Computed values

t-ZrO2:Eu (P42/nmc) with 6.25% Eu on the cation sublattice and 1.56% charge-compensating V_O on the O sublattice, cell and ions relaxed to zero stress, single Zr30Eu2O63 SQS cell; r2SCAN+rVV10 (remark: this method missed its lab check); E − E_Pca2_1: -2.2 meV per formula unit
non-polar orthorhombic (Pbcn) HfO2 with Al on 6.25% of the cation sites and V on 6.25% of the cation sites, stress-free, one quasi-random Hf28Al2V2O64 cell; PBEsol (remark: not checked against measurements); E − E_Pca2_1: 5.6 meV per formula unit
nonpolar orthorhombic Pbcn polymorph of HfO2 in which Al occupies 12.5% and Si occupies 6.25% of the metal sites while vacancies on 3.12% of the O sites maintain electroneutrality, cell and ions relaxed to zero stress, single Hf26Al4Si2O62 SQS cell; r2SCAN+rVV10 (remark: not checked against measurements); E − E_Pca2_1: -25.4 meV per formula unit
antipolar Pbca phase of Hf0.5Zr0.5O2 with 3.12% cation-site Y and 1.56% anion-site F substitution, cell and ions relaxed to zero stress, single Zr16Hf15YO63F SQS cell; HSE06 on r2SCAN+rVV10 geometries (remark: not checked against measurements); E − E_Pca2_1: -8.8 meV per formula unit